DFT results

RPBE//rev-vdW-DF2 predicts that MoO(OH)Br2* + H* → MoOBr2* + H2O* on Mo(110) (remark: only an estimate, as no saddle converged; further bonds break past the saddle) has an E_act vs. separately adsorbed reactants of 1.17 eV. PBEsol + a Boltzmann size-effect model gives Pd2B (Pnnm) (averaged over orientations, single crystal with fully diffuse surfaces) (remark: not checked against measurements; its bulk resistivity comes from a calculation that missed its lab check) a thin-film resistivity at 295 K and 5 nm thickness of 28.1 micro-ohm cm, a thin-film resistivity at 295 K and 10 nm thickness of 20.8 micro-ohm cm, a thin-film resistivity at 295 K and 20 nm thickness of 16.9 micro-ohm cm and a thin-film resistivity at 295 K and 50 nm thickness of 14.6 micro-ohm cm. PBEsol on HSE06 geometries predicts that a C substitutional on Si in low quartz (SiO2) (charge +1, spin 1/2, about C1 symmetry, nucleus: Si with 4 O at 1.61 to 1.62 Å, 3.49 Å from the atom with the most spin) (remark: the isotropic part lacks core polarization) has a Si-29 contact hyperfine constant of 2.94 MHz and an axial component b of the ²⁹Si hyperfine tensor (A∥ = a + 2b) of -0.59 MHz. dielectric-dependent range-separated hybrid r2SCAN gives substitutional Nb on the Zr site in freestanding 1T-ZrS2 monolayer (remark: such values missed their lab check) a charge-state transition level (-/2-) referenced to the VBM of 2.69 eV, a charge-state transition level (-/2-) under the CBM of 0.17 eV and an ε(-1/-2) vs. vacuum of -4.82 eV. HSE06 gives a defect pair of a C substitutional on O and a N substitutional on O in monoclinic ZrO2 (No. 14) (lowest formation energy configuration for each q) (remark: the supercell may bias an open shell's anisotropy; not checked against measurements) a ΔEf (q = +2, EF = E_VBM) at a hydrostatic volume change ΔV/V0 = -1.5% of 34 meV, a ΔEf (q = +2, EF = E_VBM) at a hydrostatic volume change ΔV/V0 = +1.5% of -77 meV, a change in defect formation energy at -2% biaxial strain in the (001) plane for charge state +2, with the Fermi level at the VBM of 11 meV, a change in defect formation energy at +2% biaxial strain in the (001) plane for charge state +2, with the Fermi level at the VBM of -118 meV, a strain-induced shift in formation energy for charge state q = +2 with EF at the valence band maximum, uniaxial stress along [100], ε = -1% of -8 meV and a strain-induced shift in formation energy for charge state q = +2 with EF at the valence band maximum, uniaxial stress along [100], ε = +1% of -6 meV. r2SCAN predicts that an O atom (neighbours Ga at 1.84 Å (which has 5 O), Zn at 1.88 Å (4 O), In at 2.09 Å (5 O); 2.75 Å from the defect) at interstitial H (charge -1; as H on metal; nearest metals In at 1.9 Å, In at 1.9 Å, Ga at 3.2 Å, Ga at 3.2 Å and Zn at 3.3 Å) in low-density amorphous structure of InGaZnO4 at 4.75 grams per cubic centimetre (remark: such values missed their lab check; a learned potential made the glass; usually not the lowest form at this charge; includes a lasting rearrangement of the glass) has a ¹⁷O quadrupole coupling constant (C_Q) of 4.89 MHz and an asymmetry parameter of the nuclear quadrupole interaction of 0.53. optB88-vdW//rev-vdW-DF2 predicts that Co(CO)2* dissociation into Co(CO)* and CO* on the Co/Si-terminated CoSi2(110) surface (remark: this method puts whole depositions too far uphill) has an energy change of the surface reaction, each species adsorbed on its own of -1.23 eV. r2SCAN predicts that Zn-Ta codoped zincblende AlN with 16.7% and 8.33% of the cations replaced, respectively (cell and ions relaxed to zero stress, single Al36Zn8Ta4N48 SQS cell) (remark: not checked against measurements) has an energy relative to the wurtzite phase of 90.4 meV per formula unit. detailed balance with unit sticking on rev-vdW-DF2 predicts that NO on Al/Rh-terminated RhAl(110) (remark: this method missed its lab check on binding energies) has a log10 of the rate constant for desorption in s⁻¹ at 200 °C of -1.6, a log10 of the rate constant for desorption in s⁻¹ at 300 °C of 1.5 and a log10 of the rate constant for desorption in s⁻¹ at 400 °C of 3.6. HSE06 predicts that Ta in an interstitial position in baddeleyite-type HfO2 (charge -2, spin 1/2, about C1 symmetry, nucleus: Hf with 7 O at 2.03 to 2.28 Å, 4.32 Å from the atom with the most spin) (remark: hardly checked against measurements for such a metal; this charge is never the stable one; the orbital term is left out, and may be large; the isotropic part lacks core polarization) has a ¹⁷⁷Hf A-tensor eigenvalue of smallest magnitude of 13.7 MHz, a hafnium-177 hyperfine interaction tensor eigenvalue with the middle absolute value of 13.8 MHz and a principal component of A(¹⁷⁷Hf) with the largest absolute value of 15.1 MHz. r2SCAN gives Si on C's site in TiC (Fm-3m) a Bader charge on Si of -0.88 e, an atomic magnetic moment of silicon of 0.0 Bohr magnetons, a relaxation volume ΔV_rel of 11.0 Å3 and a nearest Si–Ti separation of 2.33 Å. LAK on r2SCAN geometries gives an In atom (neighbours O at 2.05, 2.06, 2.06 and 2.32 Å; H at 2.35 Å; nearest metal Ga at 3.15 Å; 2.35 Å from the defect) at an O vacancy holding one H (charge 0; as H on metal; the missing O was bonded to 3 In and 1 Ga; nearest metals In at 2.1 Å, In at 2.4 Å, Ga at 2.6 Å, In at 3.0 Å and In at 3.0 Å) in a-In–Ga–Zn–O with cation ratio In:Ga:Zn = 4:1:1 (remark: not checked against measurements; a learned potential made the glass; the isotropic part lacks core polarization; this form is never the stable one in HSE06) an isotropic hyperfine constant A_iso of ¹¹⁵In of 254 MHz, a ¹¹⁵In A-tensor principal value (smallest by absolute value) of 212 MHz, a middle eigenvalue of the In-115 hyperfine matrix (ordered by magnitude) of 216 MHz and a largest-magnitude principal value of the ¹¹⁵In hyperfine tensor of 335 MHz. LDA gives perovskite SrZrO3 ((001) film at -3% biaxial strain, space group P21/m, pseudocubic axes a ≤ b) (remark: the same calculation in PBEsol on the r2SCAN+rVV10 structure missed its lab check) an optical dielectric constant along the a axis of 4.68, a b-axis optical permittivity of 4.66 and an ε^∞_cc of 4.71. r2SCAN+rVV10 gives a capacitor stack at 0 V (film: wurtzite Al0.67Sc0.33N (0001), both electrodes: Ru (0001)) (t = 8 cation layers, cation-ordered alloy (minority species in zigzag chains), Ru (hcp) lattice-matched to the film by straining the metal, abrupt monodomain model) (remark: this method missed its lab check; includes any change in the interface's bonding) a ΔΦB for electrons (P away from electrode − P toward electrode) of -0.29 eV, a change in electron Schottky barrier height on polarization reversal, scaled to a thick film (P away from minus toward the electrode) of -0.29 eV and an effective screening length λ_eff of -0.012 Å. r2SCAN on PBEsol geometries predicts that Sc on Ru's site at the prismatic ⟨a⟩ edge dislocation in Ru (P63/mmc) (Burgers vector 1/3⟨11-20⟩, line along [0001], glide plane (1-100), one defect per 8.5 Å of line) (remark: this method missed its lab check in other metals) has a binding energy to the dislocation (positive = attractive) of 2.35 eV. DD-PBE0 on HSE06 geometries predicts that a defect pair of interstitial O and interstitial O in corundum (Al2O3) (charge +1, spin 1/2, about C1 symmetry, nucleus: O with 1 O at 1.39 Å and 2 Al at 1.79 to 1.84 Å, part of the defect, 3.36 Å from the atom with the most spin) has an isotropic ¹⁷O HFCC of -0.42 MHz, an A_dip(¹⁷O) (A∥ = A_iso + 2A_dip) of -2.36 MHz, a ¹⁷O NQCC of -19.2 MHz and a spin density integrated over the atom's Voronoi cell of 0.003 electrons.